gaseous SeH(tBu) (name: (tert-butyl)hydridoselenium) was studied in ωB97M-V//ωB97X-D3(BJ) (remark: the ion is at best metastable), where its weight of Se-centered 4p orbitals in the fragmented anion's excess-electron orbital equals 91 %, its weight of C-centered 2p orbitals in the fragmented anion's excess-electron orbital equals 6 % and its RMS radius of the excess-electron orbital in the fragmented anion equals 1.8 Å.

gaseous SeHEt (name: ethylhydridoselenium) was studied in ωB97M-V//ωB97X-D3(BJ) (remark: the ion is at best metastable), where its weight of Se-centered 4p orbitals in the fragmented anion's excess-electron orbital equals 98 % and its RMS radius of the excess-electron orbital in the fragmented anion equals 1.6 Å.